{"formula": "o-hafnium(IV) oxide", "sg": "Pca21", "case": "missing O atom, charge -1, spin 1/2, on the O site with 4 Hf at a mean 2.18 Å, about C1 symmetry, nucleus: Hf with 6 O at 2.08 to 2.40 Å, with the most spin", "xc": "r²SCAN on HSE06 geometries", "remark": "the electron may be partly the host's own", "spin density integrated over the atom's Voronoi cell [electrons]": 0.223}
{"formula": "Si (elemental silicon)", "case": "substitutional W impurity, charge 0, spin 1, about Td symmetry, nucleus: Si with 4 Si at 2.36 Å, 4.53 Å from the atom with the most spin, mean of 12 alike", "xc": "HSE06", "spin density integrated over the atom's Voronoi cell [electrons]": 0.002}